First-principles data

Within HISS, the Mo-W compound Mo5W4 (space group P-3m1, #164) is found to have an average volume per atom of 16 A^3/atom. Within BEEF-vdW, Ba2Ac2O4IBr (space group Amm2) is found to have a v_t (polycrystal) of 1.486 km s⁻¹ and a Debye temperature from elastic wave velocities of 163.6 K. Within MACE-MPA-0 (machine-learned potential), the Rh-Ag compound RhAg (space group Pm-3m, #221) (remark: without LO-TO splitting) is found to have an ω_max(Γ) of 176 cm^-1. Within BEEF-vdW, 1T-germanium ditelluride (space group P-3m1, #164) is found to have a ΔE_f of 0.1 eV/atom. Within GGA-PBEsol, Fe2Si (space group P-3m1) (+1% biaxial strain in the (0001) plane) is found to have a lowest q = 0 optical phonon frequency ν_opt (minus sign if imaginary) of 216.6 cm^-1. Within PET-OMAD-S (machine-learned potential), the Ti-Ru-Ir compound Ti3Ru2Ir (space group P4/mmm, #123) is found to have an average volume per atom of 14 A^3/atom. Within HSE, CaCrMnP2 (calcium chromium manganese phosphide) (space group I-4m2, #119) (+1.5% biaxial strain in the (100) plane) is found to have a density of states within about 0.2 eV of the Fermi energy of 0.336 states/eV per atom, a spin polarization near E_F of 19.22 %, a largest single-site spin moment (m_max) of 3.872 Bohr magnetons, an energy relative to the unstrained structure of 2.684 meV/atom and an average in-plane stress (σ_xx + σ_yy)/2 (tensile > 0) of 1.395 GPa. MgTlAsCl6 (space group P312, #149) was studied in PET-OMat-S (machine-learned potential), where its lowest q = 0 optical phonon frequency ν_opt (minus sign if imaginary) equals 33.45 cm^-1. Within N12-SX, Ag2GaBO4 (space group I-4, #82) is found to have a lowest q = 0 optical phonon frequency ν_opt (minus sign if imaginary) of 73.98 cm^-1. the In-Bi compound In4Bi (space group P-3m1, #164) (-1.6% uniaxial strain along [1-100]) was studied in DFT-LDA, where its density of states within about 0.2 eV of the Fermi energy equals 0.419 states/eV per atom, its energy relative to the unstrained structure equals 0.509 meV/atom and its uniaxial stress σ (positive in tension) equals -0.391 GPa. HfRuIrSi2 (hafnium ruthenium iridium silicide) (space group I-4m2, #119) was studied in r²SCAN, where its ΔE_f equals -0.9 eV/atom. Within r²SCAN, Pb2ZnSn2S5 (space group R-3m) (on the lattice of Pb2CdSn2S5) is found to have a ⟨d_NN⟩ of 2.877 Å and an avg. NN distance at the Zn site (6 neighbors) of 2.714 Å. Within TM, the Ti-Al compound Ti5Al (space group Cmmm, #65) is found to have an average volume per atom of 17 A^3/atom. TaRhAl (space group Imma) (on the lattice of TaCuAl) was studied in HSE, where its calculated VBM–CBM gap equals 0.0 eV. TiSiO4 (titanium orthosilicate) (space group P63mc, #186) was studied in MACE-MPA-0 (machine-learned potential) (remark: without LO-TO splitting), where its ω_max(Γ) equals 1063 cm^-1. CaMgBi (space group I4/mmm) was studied in r²SCAN, where its a equals 4.542 Å, its unit-cell parameter c equals 16.41 Å, its ρ_calc equals 5.364 g/cm3 and its ⟨d_NN⟩ equals 3.190 Å. Within DFT-LDA, AgBO2 (silver metaborate) (space group I-42d, #122) is found to have a calculated lowest direct bandgap of 1.706 eV. the Mg-Sc-Ni compound Mg2Sc2Ni (space group I4/mmm, #139) was studied in r²SCAN, where its lowest q = 0 optical phonon frequency ν_opt (minus sign if imaginary) equals 119.1 cm^-1. Within GGA-PBEsol, the Zr-Co-Ir-In compound Zr2CoIr3In2 (space group C222, #21) (+1% biaxial strain in the (010) plane) is found to have an average volume per atom of 17 A^3/atom. alpha-boron (space group R-3m, #166) (+2.4% biaxial strain in the (0001) plane) was studied in r²SCAN, where its energy relative to the unstrained structure equals 13.79 meV/atom and its average in-plane stress (σ_xx + σ_yy)/2 (tensile > 0) equals 12.00 GPa. Within PET-OMat-S (machine-learned potential), BiIn2SbTe6 (space group Cm, #8) (remark: doubtful: it includes the strain energy of another functional's geometry) is found to have a ΔE_f of -0.2 eV/atom. Within DFT-LDA, CsZn2BO3Cl2 (space group R32, #155) is found to have an average volume per atom of 22 A^3/atom. Within HSE03, omega-zirconium (space group P6/mmm, #191) is found to have a density of states within about 0.2 eV of the Fermi energy of 0.758 states/eV per atom and an average Fermi velocity of 3.336 10⁵ m/s. Within GGA-PBEsol, BaNi2SbAs (space group I4mm) is found to have an average volume per atom of 21 A^3/atom.